First-principles data

We ran HSE06+BSE on BaSrCa2O2Se2 (P3m1, no. 156) (at the lattice parameters of BaSrCa2O2S2) and found that its n(589 nm) with excitonic effects is 2.299.

When YTlSSe (P-6m2, no. 187) is calculated with HSE06+BSE, the n(589 nm) with excitonic effects is 3.149.

We ran HSE06+BSE on AlGaN2 (Pmc2_1, no. 26) and found that its n(589 nm) with excitonic effects is 2.326.

Experiment gives unstrained AlN (phase not stated) a refractive index of 2.2 (single crystal, approximate, nearly constant over 400-600 nm). We ran HSE06+BSE on AlN (F-43m, no. 216) (uniaxially strained by -1% along [111]) and found that its n(589 nm) with excitonic effects is 2.260.

We ran HSE06+BSE on Ca2HfSnO6 (C2/m, no. 12) and found that its n(589 nm) with excitonic effects is 2.071.

When ScInN2 (P-4m2, no. 115) (uniaxially strained by -1.5% along [001]) is calculated with HSE06+BSE, the n(589 nm) with excitonic effects is 2.801.

When MgZnO2 (P3m1, no. 156) (uniaxially strained by +3% along [0001]) is calculated with HSE06+BSE, the n(589 nm) with excitonic effects is 1.974.

We ran HSE06+BSE on InGa2AlO6 (R-3, no. 148) (under biaxial strain of +1.5% in the (0001) plane, other dimensions fixed) and found that its n(589 nm) with excitonic effects is 2.016.